Calculated properties

| Compound | Symmetry | Case | expt. | Method | Remark | Result |
|---|---|---|---|---|---|---|
| zeta′-Au5Sn | - | point defect Na_Sn, 1 in every 4 substituted | - | TM | doubtful | substitution energy E_sub 0.3 eV |
| Mg2LaNbN4 | Pmn21, #31 | point defect Pr_La, 1 in every 4 substituted | - | r²SCAN | - | total magnetization of the cell 2 μ_B; highest spin moment of any atom 1.896 μ_B |
| W2Ir3Co3 | Amm2, #38 | - | - | GGA-PBEsol | - | electronic density of states near the Fermi level (within about 0.4 eV) 0.723 states/eV per atom; near-E_F spin polarization -0.33 %; highest spin moment of any atom 0.500 μ_B |
| Pd2InGa | P4/mmm, #123 | point defect Sn_In, 1 in every 8 substituted | - | GGA-PBEsol | - | electronic density of states near the Fermi level (within about 0.4 eV) 0.326 states/eV per atom |
| (100)-oriented Ag2CdSiS4 surface | I-42m, #121 | 11.0 Å slab | - | r²SCAN | - | ionization potential 6.3 eV |
| LaYGa2 | I4/mmm | - | - | PET-OMAD-S (machine-learned potential) | - | cell volume per atom 24 Å3/atom |
| Cu2InAlO4 | P2/m | Cl substituting for O (next to 1 Al, 1 Cu and 2 In), 1 in 16 | - | r²SCAN | doubtful | substitution energy E_sub 4.5 eV |
| (110)-oriented ZrCd surface | P4/nmm, #129 | 8.7 Å slab | - | HISS | - | calculated energy band gap 0.0 eV |
| Fr3KBrCl3 | Amm2, #38 | - | - | r²SCAN | - | cell volume per atom 43 Å3/atom |
| BaPdGeSi2 | I4mm | - | - | rev-vdW-DF2 | - | bulk modulus K 74 GPa |
| chalcopyrite zinc germanium arsenide | I-42d, #122 | point defect Fe_Ge, 1 in every 8 substituted | - | GGA-PBEsol | doubtful | substitution energy E_sub 1.4 eV |
| Pd8AgGa2 | C2/m | (110) surface, 11.4 Å film | - | GGA-PBEsol | - | electronic density of states near the Fermi level (within about 0.2 eV) 0.538 states/eV per atom |
| Mo2WPt12 | I4/m, #87 | - | - | GGA-PBEsol | - | electronic density of states near the Fermi level (within about 0.4 eV) 0.861 states/eV per atom; energy relative to the composition-weighted average of MoPt4 and WPt4 in their I4/m forms -0.249 meV per atom |
| (11-20)-oriented CdInAsS surface | R3m, #160 | 8.5 Å slab | - | HSE | - | calculated lowest direct bandgap 2.022 eV |
| RuRhAlSi | F-43m, #216 | - | - | GGA-PBEsol | - | electronic density of states near the Fermi level (within about 0.2 eV) 0.300 states/eV per atom; mean magnitude of the group velocity on the Fermi surface 4.014 10⁵ m/s; shear modulus (VRH average) 101.5 GPa; Hill-averaged Young's modulus 267.2 GPa; elastic stiffness coefficient c11 390.5 GPa; elastic stiffness coefficient c12 167.2 GPa |
| tungsten digermanide (WGe2) | - | film with its surfaces parallel to the (101) planes, roughly 12 Å in thickness, outermost Ge sites occupied by Si | - | r²SCAN | - | work function Φ 5.1 eV |
| La3RuIn | P63/mmc, #194 | - | - | GGA-PBEsol | - | softest optical mode frequency at q = 0 (negative if unstable) 13.93 cm⁻¹ |
| GaAl3P2As2 | P-4m2, #115 | point defect v_Al^× (next to 2 As and 2 P), 32 atoms per supercell | - | GGA-PBEsol | - | mean outward NN displacement Δr around the defect -0.132 Å; maximum change in position of a host atom 0.236 Å |
| InAuCuBi | P3m1, #156 | - | - | GGA-PBEsol | without LO-TO splitting | top zone-centre optical mode 200 cm⁻¹ |
| (101)-oriented tetragonal rutile stannic oxide surface | - | 13.3 Å slab | SnO2 (P42/mnm): ionisation energy = 7.9 eV (valence band maximum relative to vacuum) | vdW-DF-cx | - | ionization potential 7.2 eV |
| Al2Mo5 | R-3m, #166 | - | - | LDA | - | electronic density of states near the Fermi level (within about 0.4 eV) 0.830 states/eV per atom |
| Sr4IrO6 | R-3c, #167 | point defect Ag_Ir, 1 in every 4 substituted | - | r²SCAN+rVV10 | - | total magnetization of the cell 6 μ_B; highest spin moment of any atom 0.747 μ_B |
| ScPdSi | P31m, #157 | - | - | GAM | - | electronic density of states near the Fermi level (within about 0.4 eV) 0.571 states/eV per atom |
| Ni3Au3InSn5 | P3m1, #156 | point defect v_Au^× (site 2 of 3), 36 atoms per supercell | - | HISS | - | electronic density of states near the Fermi level (within about 0.4 eV) 0.345 states/eV per atom |
| (100)-oriented AgCu3 surface | P4/nmm, #129 | 8.2 Å slab | - | LDA | - | work function Φ 4.5 eV |
| SnGeSb4Te8 | - | point defect Bi_Te (site 1 of 4) in a sheet, 1 in every 16 substituted | - | r²SCAN | - | cell length a 4.307 Å; b-axis length 7.494 Å; thickness d from the bottommost to the topmost atom 10.92 Å; average of the 6 shortest interatomic distances from the doping site 3.107 Å; per-atom area change ΔA/A_0 0.283 % |
| Mn5NiS8 | I-4m2, #119 | point defect Fe_Mn (4-fold site), 1 in every 10 substituted | - | GGA-PBEsol | - | electronic density of states near the Fermi level (within about 0.4 eV) 0.579 states/eV per atom; near-E_F spin polarization -15.84 %; total magnetization of the cell 12.63 μ_B; highest spin moment of any atom 3.136 μ_B |
| MoNi2Zn | - | film with its surfaces parallel to the (110) planes, roughly 7 Å in thickness, outermost Mo sites occupied by W | - | BEEF-vdW | - | electronic density of states near the Fermi level (within about 0.2 eV) 0.684 states/eV per atom |
| Co2Ge3 | C2/c | (010) surface, 9.9 Å film | - | HSE | - | work function Φ 4.6 eV |
| (110)-oriented Mo2IrCo surface | P4/mmm, #123 | 7.6 Å slab | - | GGA-PBEsol | - | surface energy 3.3 J m⁻² |
| GaAlBAs3 | Pm, #6 | point defect Si_As (site 6 of 6), 1 in every 24 substituted | - | WC | doubtful: it includes the strain energy of another functional's geometry | substitution energy E_sub 0.8 eV |
| CsRbTc2F12 | R-3m, #166 | - | - | r²SCAN | - | cell volume per atom 17 Å3/atom |